γ-lithium thiophosphate was studied in r2SCAN (remark: signs depend on the cell's orientation), where its piezoelectric stress coefficient (e15) equals 0.11 C/m², its piezoelectric stress coefficient (e24) equals 0.12 C/m², its piezoelectric stress coefficient (e31) equals 0.19 C/m², its piezoelectric stress coefficient (e32) equals 0.16 C/m² and its piezoelectric stress coefficient (e33) equals -0.29 C/m².